We ran transition-state theory on RPBE//r²SCAN+rVV10 on the etch step (*C)3SiF + HF(g) → (*C)2SiF2 + *CH (HF breaking the Si-C back bond) on 4H-SiC(0001), with one F on each top Si atom (0.98 nm² cell) (remark: r2SCAN+rVV10 missed its lab check on barriers; on the hexagonally stacked one of this polytype's two terraces) and found that its log10 of the rate of crossing the barrier in s⁻¹ (from the gas at 1 Torr, per free site, 25 °C) is -52.0, its log10 of the rate of crossing the barrier in s⁻¹ (from the gas at 1 Torr, per free site, 250 °C) is -28.7 and its log10 of the rate of crossing the barrier in s⁻¹ (from the gas at 1 Torr, per free site, 600 °C) is -16.2.